## Pb3BeSSe3 [#8]
MACE-MPA-0 (machine-learned potential) results
volume: 28.7 Å³ per atom

## Pt5NiGe3 [#38], under 12 GPa pressure
r2SCAN results
volume: 14.1 Å³ per atom